First-principles data

[HSE06-D3(BJ)//r2SCAN+rVV10] α-cristobalite SiO2(101) with single silanols (one OH per surface Si) at 4.9 per nm², reaction Hf-O-H* + SiH(NMe2)3 → Hf-O-SiH(NMe2)2* + HNMe2 (next cycle's ligand exchange; following O-H* + HfCl4 → O-HfCl3* + HCl and then O-HfCl3* + H2O → O-HfCl2(OH)* + HCl and then O-HfCl2(OH)* + H2O → O-HfCl(OH)2* + HCl and then O-HfCl(OH)2* + H2O → O-Hf(OH)3* + HCl; the grafted Hf is bonded to one O and one OH of the surface), 1.63 nm² surface cell (remark: r2SCAN+rVV10 missed its lab check on barriers): activation barrier from the adsorbed state = 0.67 eV, ETS relative to separated reactants = -0.50 eV, activation energy of the reverse reaction starting from the adsorbed products = 1.14 eV, energetic span δE, max(Ej − Ei) with state j after state i, desorption included = 0.67 eV
[r2SCAN+rVV10] stepped H-covered Si(001)-(2×1) with SB steps of the nonrebonded type, reaction SiH3(g) + H* → SiH4(g) (abstraction by a radical) at a surface Si atom at a step's edge, 4.73 nm² surface cell (remark: this method missed its lab check on barriers; a barrierless path may exist; the surface has already gained unpaired spins): activation barrier from the adsorbed state = 0.26 eV, energetic span δE, max(Ej − Ei) with state j after state i, desorption included = 0.26 eV